Computed values

Crystal; Space group; Case; Theory; Relaxation volume change ΔV_rel on pairing [Å3]; Largest displacement among the host lattice atoms [Å]; QTAIM atomic charge q(W) [e]; Closest W-Ru contact [Å]; off-center displacement of W [Å]; QTAIM atomic charge q(C) [e]
ruthenium (Ru); P6_3/mmc, no. 194; W_Ru-C_i pair, 96-site supercell, pair separation 2.07 Å, 4 common host neighbors, C coordinated by 5 Ru; r2SCAN meta-GGA; -0.1; 0.12; 1.01; 2.58; 0.12; -0.97